| crystal | symmetry | case | functional | remark | result |
|---|---|---|---|---|---|
| cubic TaTlRa2O6 | Fm-3m, no. 225 | - | PBEsol | - | Voigt–Reuss–Hill shear modulus 63.79 GPa; E_VRH 165.9 GPa; elastic constant C11 217.2 GPa; elastic constant C12 99.08 GPa; elastic constant C44 67.15 GPa |
| Rh2YB2C | - | slab model of the (100) surface, about 8 Å thick, with Cu for the outermost Rh | HSE06 | doubtful | workfunction 4.09 eV |